Computed values

Compound & Space group & Theory & Result \\
\hline
CuAu6In2 & P42/mnm & r²SCAN & mean Cu Bader volume 12.3 Å3; mean Au Bader volume 19.4 Å3; mean In Bader volume 15.1 Å3 \\
potassium uranium neptunium oxide (K$_4$U$_3$NpO$_{12}$) & Im-3m, no. 229 & r2SCAN+U & magnitude of the U spin magnetic moment with spin-orbit coupling 0.85 μ_B; magnitude of the Np spin magnetic moment with spin-orbit coupling 1.68 μ_B \\
Sr-Y-Ga compound SrYGa$_3$ & Cmcm, no. 63 & r²SCAN & Ga–Ga nearest-neighbor distance 2.46 angstrom; d$_{NN}$(Y–Ga) 3.04 angstrom; d$_{NN}$(Sr–Ga) 3.35 angstrom \\
titanium tin oxide (Ti$_3$SnO) & Pm-3m, no. 221 & r²SCAN & 3d orbital population per Ti atom (occupied states) 2.9; normalized first moment of the occupied Ti 3d projected density of states about E$_F$ -1.91 eV; 5s orbital population per Sn atom (occupied states) 1.4; normalized first moment of the occupied Sn 5s projected density of states about E$_F$ -8.67 eV; 5p orbital population per Sn atom (occupied states) 3.3; normalized first moment of the occupied Sn 5p projected density of states about E$_F$ -3.44 eV \\
Y-Ir-Sn compound Y$_4$IrSn$_3$ & Pmm2, no. 25 & r²SCAN & yttrium 4d density of states at the Fermi energy per eV per yttrium atom 0.75; iridium 5d density of states at the Fermi energy per eV per iridium atom 0.47; tin 5s density of states at the Fermi energy per eV per tin atom 0.016; tin 5p density of states at the Fermi energy per eV per tin atom 0.40 \\
rhodium palladium platinum germanide (RhPd$_2$PtGe$_2$) & Pmc2$_1$, no. 26 & r²SCAN & lightness in the CIE L*a*b* color space 77; redness (a*) 1; CIELAB b* 3; CIELAB chroma 3 \\
rubidium bismuth sulfide (RbBiS$_2$) & R-3m, no. 166 & r2SCAN+rVV10 & energy offset between the first and second valence bands 0.61 eV \\
cesium sodium nickel hydride (CsNaNiH$_6$) & P312, no. 149 & r²SCAN & electron effective mass 1.50 m0 \\
francium yttrium manganese selenide (FrYMnSe$_3$) & Cmcm, no. 63 & r2SCAN+rVV10 & energy above the convex hull 0.0 meV/atom; ρ$_{calc}$ 5.41 g/cm^3; SOC-corrected formation energy -1.677 eV per atom \\
Ag$_5$TeO$_6$ & C2/m, no. 12 & r²SCAN & lightness in the CIE L*a*b* color space 48; redness (a*) -2; CIELAB b* 0.00; CIELAB chroma 2 \\
magnesium manganese tantalum oxide (Mg$_2$Mn$_2$Ta$_2$O$_9$) & P-3c1, no. 165 & r2SCAN+U & energy above the convex hull 0.0 meV/atom; ρ$_{calc}$ 6.52 g/cm^3; SOC-corrected formation energy -2.903 eV per atom \\
hafnium zirconium phosphide (HfZrP$_2$) & P-6m2, no. 187 & r²SCAN & C$_{11}$ 225 GPa; C$_{12}$ 98.9 GPa; C$_{13}$ 103 GPa; C$_{33}$ 268 GPa; C$_{44}$ 132 GPa \\